Simulation summary

Crystal; Symmetry; System; Functional; Remark; Result
surface reaction HfI4* + SiI3* → HfI3* + SiI4* on an Si-terminated (210) slab of HfSi (axes b < c < a); -; -; harmonic transition-state theory on r²SCAN+rVV10//rev-vdW-DF2; "the same calculation in rev-vdW-DF2 missed its lab check on barriers; an adsorbate has partly split; a pose with a barely broken bond is lower; close to its periodic image, so may depend on the cell's size; the barrier may be too low, as DFT didn't follow the whole path; a much lower path may exist"; log10 of the reverse rate coefficient in s⁻¹ per surface site at 300 °C, for unit coverages of the reacting species 4.7
amorphous InGaZnO_x (In/Ga/Zn molar ratio 1/1/4); -; "O atom (bonded to 1 In, 1 Ga and 1 Zn; to 1 In, 2 Ga and 1 Zn without the defect; 2.70 Å from the defect) at an O vacancy (charge 0; the missing O was bonded to 1 In and 2 Zn; nearest metals Zn at 1.6 Å, Zn at 1.7 Å, In at 1.8 Å, Zn at 2.8 Å and In at 3.0 Å)"; r2SCAN; "not checked against measurements; a learned potential made the glass; with the core hole its sign may differ"; "O 1s BE shift (initial state only) vs. mean O BE of the defect-free film -0.49 eV; defect-induced initial-state shift in the O 1s binding energy of the same atom -0.75 eV"
clean Cu(111); -; "C atom (bonded to 3 H and C; 3.5 Å above the adsorbate-free surface's top heavy atom; one of 3 alike) of intact adsorbed Si(OEt)4, adsorption density 0.67 nm⁻²"; RPBE ΔSCF on r²SCAN+rVV10 geometries; not checked against measurements; core-level C 1s binding-energy shift (relative to C bonded to 3 H and C in gaseous Si(OEt)4, after adding the adsorbate-free surface's work function) -0.59 eV
rutile SnO2; P42/mnm; nearest-neighbor Ta_Sn–Ga_Sn pair, charge +1, spin 1/2, about Cs symmetry, nucleus: Ta with 6 O at 1.90 to 2.06 Å, part of the defect, 4.83 Å from the atom with the most spin; r²SCAN on HSE06 geometries; -; integrated spin magnetization in the atom's Voronoi volume -0.001 electrons
amorphous In-Ga-Zn oxide (In:Ga:Zn = 3:2:1); -; "O atom (bonded to 1 In, 1 Ga and 1 Zn; 3.43 Å from the defect) at an O vacancy (charge 0; the missing O was bonded to 1 In and 2 Ga; nearest metals Ga at 1.5 Å, Ga at 1.7 Å, In at 2.7 Å, Ga at 3.3 Å and Zn at 3.6 Å)"; HSE06 on r²SCAN geometries; "such values missed their lab check; a learned potential made the glass"; NQCC C_Q for ¹⁷O 4.34 MHz
amorphous InGaZnO_x (In/Ga/Zn molar ratio 1/1/2); -; "O atom (bonded to 1 In, 1 Ga and 2 Zn; 3.48 Å from the defect) at interstitial H (charge -1; as a hydroxyl; nearest metals Zn at 2.5 Å, Zn at 2.5 Å, Zn at 2.7 Å, Ga at 2.8 Å and In at 3.1 Å)"; HSE06 on r²SCAN geometries; "such values missed their lab check; a learned potential made the glass; it may ionize in a larger cell; metals trap two of the electrons, and in HSE06 such forms are almost never as stable as charge +1; includes a lasting rearrangement of the glass"; NQCC C_Q for ¹⁷O 3.64 MHz
TaSi2; P6222; Sn_Ta, chemical potentials bounded by the elemental phases or spontaneous vacancy formation, competing compounds not considered; RPBE on r²SCAN geometries; not checked against measurements; "heat of solution of bulk tin at the Ta-rich limit 5.33 eV; heat of solution of bulk tin at the Si-rich limit 3.99 eV"
ZrCp(NMe2)3 adsorbed on Si(100)-(2×1), with one F on each dimer atom; -; coverage 0.85 per nm², reacted: split into ZrC9H17N2F (with F from the surface, on F) and C2H6N (on Si), 1 Zr-N bond opened; r²SCAN+rVV10; "not checked against measurements; other products may be lower"; reactive chemisorption energy, gas-phase reference (negative = exothermic) -1.88 eV
amorphous ternary oxide containing indium and zinc in a mole ratio of 2 to 1; -; "O atom (bonded to 4 Zn; 2.95 Å from the defect) at interstitial H (charge -1; as H on metal; nearest metals Zn at 1.6 Å, Zn at 1.8 Å, Zn at 2.9 Å, In at 2.9 Å and In at 3.1 Å)"; HSE06 on r²SCAN geometries; "such values missed their lab check; a learned potential made the glass; usually not the lowest form at this charge"; NQCC C_Q for ¹⁷O 2.29 MHz
a single Pd adatom at an A step (with a square microfacet) of Re(0001); -; -; transition-state theory on r²SCAN+rVV10; this method missed its lab check on barriers; "jump rate per path over the step edge to the lower terrace at 25 °C 2000 s⁻¹; jump rate per path over the step edge to the lower terrace at 100 °C 130000 s⁻¹; jump rate per path over the step edge to the lower terrace at 250 °C 1.6e+07 s⁻¹; jump rate per path over the step edge to the lower terrace at 400 °C 2.3e+08 s⁻¹"
Ge; -; Li_i, q = +1; r²SCAN + T-matrix; not checked against measurements; lowest resonant phonon-scattering frequency, sharp or broad, from the scattering phase shifts 3.7 THz
hydroxylated α-Al2O3 (0001) with a bridging OH density of 15.3 nm⁻²; -; "reaction O-H* + O-La(OH)2* → (O)2La(OH)* + H2O (condensation; following O-H* + LaCp3 → O-La(C5H5)2* + CpH and then O-La(C5H5)2* + H2O → O-La(C5H5)(OH)* + CpH and then O-La(C5H5)(OH)* + H2O → O-La(OH)2* + CpH; the grafted La is bonded to one O and two OH of the surface), 1.37 nm² supercell"; HSE06-D3(BJ)//r²SCAN+rVV10; -; E_LUMO − E_vac of the slab after reaction, with any gaseous byproduct removed -0.92 eV
clean Al(111); -; ordered monolayer of the carboxylic acid C3H6O2 (R-COOH → RCOO* + ½ H2, R = ethyl), packing density 4.84 molecules/nm², 1 per supercell; optB88-vdW on rev-vdW-DF2 geometries; "not checked against measurements; noisy by about 0.05 eV"; work function of the surface without the monolayer 4.26 eV
Mg(C2O4)(OH)(H2O)3⁻ (aq); -; "octahedral, singlet, ligand bound by 2 carboxyl O; ligand, in any protonation state: oxalate"; ωB97M-V/SMD//B3LYP-D4 with no outer waters; -; "Mg partial atomic charge (IAO) 1.65 e; oxalate group charge from IAO analysis -1.87 e; mean net charge per inner-sphere water molecule in the intrinsic atomic orbital basis 0.02 e; q_IAO(OH ligand) -0.84 e; intrinsic atomic orbital (IAO) charge of the most positive hydrogen 0.430 e"
monoclinic ZrO2; -; nearest-neighbor H_i–La_Zr pair, charge -1, spin 1/2, about C1 symmetry, nucleus: Zr with 7 O at 2.09 to 2.27 Å, 3.32 Å from the atom with the most spin; HSE06; "hardly checked against measurements for such a metal; this charge is never the stable one; much of the isotropic part may be the PAW potential's error; the isotropic part is numerically unsure by about 3 MHz; the orbital term is left out, and may be large; the isotropic part lacks core polarization"; "⁹¹Zr principal hyperfine coupling constant of smallest magnitude 12.5 MHz; intermediate-magnitude principal value of the ⁹¹Zr hyperfine tensor 26.7 MHz; zirconium-91 principal hyperfine coupling (largest in magnitude) 29.7 MHz"
the reaction SiH3OC(CH3)(CHC(CH3)(O))* → acac* + SiH3* on Ni/Si-terminated NiSi(010) (axes b < a < c); -; acac: acetylacetonate; harmonic transition-state theory on optB88-vdW//rev-vdW-DF2; "the same calculation in rev-vdW-DF2 missed its lab check on barriers; a lower, chelated state may have been missed"; "log10 of the forward rate constant in s⁻¹ at 200 °C 7.2; log10 of the forward rate constant in s⁻¹ at 300 °C 8.4; log10 of the forward rate constant in s⁻¹ at 400 °C 9.3"
HfZrO4; Pc; Au_Hf, N↑ − N↓ equivalent to 1 μB at q = -4 and 0 μB at q = -5, higher-lying local minimum at q = -4; HSE06; "one charge is never the lowest (negative U); it has rearranged away from the named sites; an unsure charge correction; the host also self-traps holes; such barriers missed their lab check, and real ones can be far lower"; "height of the crossing point above the initial-state minimum in the configuration coordinate diagram, hole capture at q = -5 2.20 eV; hole capture barrier from Marcus theory (initial charge state -5) 1.58 eV"
reaction of In(OH)2(H2O)–NHIn(OH)2(H2O) (model compound for InN) with HF and the H3O⁺ ion that cleaves the In–N linkage in water; -; 3 more waters included explicitly, 1 mol dm⁻³ etchant with its components already associated, metal first takes up the new ligand; ωB97M-V/C-PCM//B3LYP-D4; "this method missed its lab check; includes the metal's uptake of water; the metal may hold too few waters; forms with a further bridge, which can be much lower, were left out"; "ΔG of the reactant complex vs. separated reactants (25 °C) -147.5 kJ mol⁻¹; ΔG_TS1 relative to the sum of the isolated reactants (In–F bond making, T = 25 °C) -124.5 kJ mol⁻¹; intermediate free energy referenced to the free reactants (bond not yet broken, entering group other than water bonded to the metal, 25 °C) -168.8 kJ mol⁻¹; relative free energy of the product complex (PC) at 25 °C, with the sum of the isolated reactants set to zero -191.2 kJ mol⁻¹"
clean RuO2(110) surface; -; ordered monolayer of the phosphonic acid C8H19O3P (R-PO(OH)2 → RPO3H* + H*, R = octyl, H* on a surface anion); BEEF-vdW on rev-vdW-DF2 geometries; "this kind of calculation missed its lab check; r2SCAN+rVV10's magnetism here may be an artefact; at one density or more, not every molecule is bonded to the surface; at one density or more, protons moved, so the layer isn't quite the equation's product; at one density or more, without spin, though the layer may be magnetic"; SAM packing density with the lowest energy per adsorbate (2.55 vs 3.4 vs 5.1) 2.55 molecules/nm²
amorphous InGaZnO_x (In/Ga/Zn molar ratio 3/1/2); -; "O atom (bonded to 3 In and 1 Ga; 3.10 Å from the defect) at an O vacancy with one H 2.8 Å away (charge -1; as H on metal; the missing O was bonded to 1 In, 1 Ga and 2 Zn; the metals nearest to the vacant site are Ga at 1.5 Å, In at 1.8 Å, Zn at 2.7 Å, Zn at 2.9 Å and Zn at 3.0 Å)"; LAK on r²SCAN geometries; "such values missed their lab check; a learned potential made the glass; it may ionize in a larger cell; metals trap two of the electrons, and in HSE06 such forms are almost never as stable as charge +1"; NQCC C_Q for ¹⁷O -2.92 MHz
gas-phase dissociative electron attachment e⁻ + Co(CO)2(NO)(PMe3) → Co(CO)2(PMe3)⁻ + NO; -; -; r²SCAN-D4//ωB97X-D3(BJ); "not checked against measurements; the double hybrid and the other functionals disagree"; 0 K thermochemical limit for the reaction 1.67 eV
bare tetragonal SrTiO3(001), TiO2-ended; -; ordered monolayer of the sulfonic acid C18H38O3S (R-SO3H → RSO3* + H*, R = octadecyl, H* on a surface anion), 2.2 molecules per nm², 2 per cell; optB88-vdW on rev-vdW-DF2 geometries; "this kind of calculation missed its lab check; such changes were mostly too negative"; work function shift ΔΦ on coating (vacuum-level step, excluding band bending) -0.12 eV
HfO2 (monoclinic, (001) orientation) on SiO2 (amorphous); -; "Hf atom (bonded to 5 O at 1.94 to 2.21 Å; 2.7 Å from the defect's centre; 1.3 Å into the monoclinic HfO2 from the interface) at interstitial H (charge +1; 0.5 Å into the amorphous SiO2 from the interface) in a stack"; HSE06 ΔSCF; "atoms' shifts narrowly missed their lab check; one small model of the interface; the frozen core made Hf's shifts 21% too large in test molecules"; XPS binding-energy shift of Hf 4f from the same atom's defect-free value 1.06 eV
wurtzite GaN; P63mc; Ca on Ga's site next to a vacancy of Ga, net spin 0 μB at charge 0 and 1 μB at charge -1; r²SCAN + one-dimensional multiphonon theory with HSE06 coupling; "a lower electronic state was found; such values missed their lab check badly, and real capture can be far faster"; direct non-radiative multiphonon capture cross-section for electrons at 300 K, defect initially in charge state 0 4.2e-15 cm²
R3m phase of InGaZnO4 with tungsten impurities occupying 6.25% of the zinc lattice sites (7.7×10²⁰ per cm³); -; separate Ga and Zn layers, neutral dopants (periodic supercell), pristine r2SCAN lattice, site symmetry 3m, spin-orbit coupling excluded; TASK on r²SCAN geometries; not checked against measurements; "calculated center of gravity of the majority-spin in-gap impurity band relative to the valence-band maximum 2.25 eV; calculated in-gap impurity band minimum above the VBM (majority spin) 2.24 eV; calculated majority-spin in-gap impurity band maximum above the valence band edge 2.25 eV; degree of filling of the spin-majority impurity band in the forbidden gap 100 %; in-gap IB weight on W (majority spin, ↑) 71 %; combined contribution of the sites adjacent to the W dopant to the spin-majority defect band in the gap 18 %"
hydroxylated α-cristobalite SiO2(101) (single silanols, 4.9 OH/nm²); -; "band of the Si-O stretch of OH bonded to Si (mixed with the motion of the slab's own bonds; 5 modes per cell) at the reacting site after the step O-SiMe3* + Si2Cl6 → O-Si(SiCl3)Cl2* + SiMe3Cl (earlier: SiMe3(NMe2) binds at O-H and loses NMe2 as HNMe2; SiCl3 = trichlorosilyl), cell area 1.6 nm²"; r²SCAN+rVV10; the product may have lower forms; "mean internuclear distance r of the bonds taking part in the stretch 1.622 Å; Cartesian harmonic force constant k coupling the two atoms along their bond 27.7 eV/Å²; contribution of the assigned motion to the band 71 %"
MoN; Pnma; Au on N's site; optB86b-vdW on r²SCAN geometries; "not checked against measurements; the perfect host can distort, which makes this less sure"; Au impurity formation energy, referenced to bulk Au and N2 7.12 eV
clean Mo(110); -; "surface Mo atom (bonded to 10 Mo, and to C of the adsorbate; level with the adsorbate-free surface's top heavy atom) beside intact adsorbed Hf(NEt2)4, adsorption density 0.65 nm⁻²"; r²SCAN ΔSCF on r²SCAN+rVV10 geometries; its lab check passed, but had no case like this; "Mo 3d5/2 binding energy (referenced to the Fermi level, calibrated to one measured line) 227.64 eV; Mo 3d5/2 CLS relative to the substrate component -0.25 eV; Mo 3d5/2 CLS in the initial-state approximation, relative to the substrate peak -0.10 eV; Mo 3d5/2 XPS shift due to final-state effects, measured from the substrate's own peak -0.15 eV"
gas-phase dissociation YCl2(NEt2)⁺ → YCl(NEt2)⁺ (rearranged) + Cl; -; -; ωB97M-V//ωB97X-D3(BJ); not checked against measurements; dissociation energy (T = 0 K) 3.32 eV
Ta2N; P-31m; vacancy-assisted gallium migration, Ta-site substitutional–vacancy pair, vacancy also on the Ta site; PBEsol on r²SCAN geometries; "not checked against measurements; activation energies built on it missed their lab check"; "activation energy for migration within the (001) plane 3.84 eV; upper limit on the migration energy for diffusion in all three dimensions 3.95 eV; highest transition-state energy among the impurity hops, referenced to the ground-state impurity–vacancy complex 3.35 eV"
amorphous InGaZnO_x (In/Ga/Zn molar ratio 4/2/3); -; "In atom (bonded to 5 O; 3.38 Å from the defect) at an O vacancy with one H 2.2 Å away (charge -1; as H on metal; the missing O was bonded to 1 In, 1 Ga and 2 Zn; the metals nearest to the vacant site are Zn at 1.4 Å, Ga at 1.5 Å, Zn at 2.0 Å, In at 2.4 Å and Zn at 3.4 Å)"; r2SCAN; "not checked against measurements; a learned potential made the glass; it may ionize in a larger cell; metals trap two of the electrons, and in HSE06 such forms are almost never as stable as charge +1; without the cell's charged background, about 0.2 eV higher per unit of positive charge; with the core hole its sign may differ"; "In 1s BE shift (initial state only) vs. mean In BE of the defect-free film -0.10 eV; defect-induced initial-state shift in the In 1s binding energy of the same atom 0.11 eV"
Si0.5Ge0.5(100)-(2×1), with one H on each dimer atom, then modified (added HCl: 3.3 per nm²); -; recoil ejection of Cl from the surface, kick along the outward normal to the Cl atom, which has 1 Cl-Si bond to the surface and is outermost, 1.22 nm² cell at 0 K, one trajectory after a recoil of 4.246 eV, the departing fragment being the kicked atoms with any ligands that hung on them, less any that have broken away; r²SCAN molecular dynamics; -; "maximum restoring force on the departing fragment 2.69 eV/Å; Δz of the departing fragment at the maximum restoring force 1.74 Å"